Q: What does r²SCAN give for rhombohedral YLiAu4 (R3m) (fixed YPdAu4 cell)?
A: The ρ(300 K) is 87.5 micro-ohm cm.